aminated (001)-oriented monoclinic HfO2 with surface densities of 3.8 nm⁻² for bridging NH2 and 3.8 nm⁻² for bridging OH, surface O atom (bonded to H and 2 Hf; accepting an H bond from O; 0.3 Å below the adsorbate-free surface's top heavy atom) beside reacted Cl2 (split into Cl (on Hf) and Cl (on N)), adsorbed at an areal density of 0.95/nm² by r²SCAN+rVV10 (remark: the surface is metastable, as it has a lower form; other products may be lower) => r(O-H) 0.97 Å, O-Hf bond length (min) 2.15 Å, longest O–Hf bond length 2.16 Å, acceptor···H separation in the H bond accepted from O–H 1.68 Å